Calculated properties

reaction Mo((CH3)3CN)2(N(CH3)2)2* + H* → Mo((CH3)3CN)2(N(CH3)2)* + HN(CH3)2* on Mo(321) precovered with 7.8 H per nm², 1.67 nm² surface supercell by optB88-vdW//rev-vdW-DF2 (remark: the same calculation in rev-vdW-DF2 missed its lab check on clean surfaces' barriers; the barrier may be too low, as DFT didn't follow the whole path; DFT didn't follow the whole path) => ΔE‡ from the separately adsorbed reactants 1.38 eV
the reaction CH* + O* → OH* + C* on Rh(100) by RPBE//rev-vdW-DF2 => ΔE‡ from the separately adsorbed reactants 1.70 eV
reaction Ir(EtCp)(chd)* + O* → Ir(cyclo[C(CH2CH2)CHCHCHCH])(chd)* + OH* on Ir(100), chd: 1,3-cyclohexadiene by optB88-vdW//rev-vdW-DF2 (remark: the same calculation in rev-vdW-DF2 missed its lab check; an adsorbed state has a lower form, perhaps behind a barrier) => ΔE‡ from the separately adsorbed reactants 1.35 eV